{"formula": "(001)-oriented Co2Mn3 surface", "sg": "No. 15", "case": "5.8 Å film", "xc": "PBEsol+SOC", "remark": "doubtful", "electronic density of states near the Fermi level (within about 0.2 eV) [states/eV per atom]": 1.354, "maximum spin magnetic moment on a single atom [μB]": 3.237, "largest orbital moment magnitude on any atom [μB]": 0.053}
{"formula": "RuPtP", "sg": "F-43m", "case": "(110) surface, 7.8 Å film", "xc": "HSE06 hybrid DFT", "electronic density of states near the Fermi level (within about 0.2 eV) [states/eV per atom]": 0.366}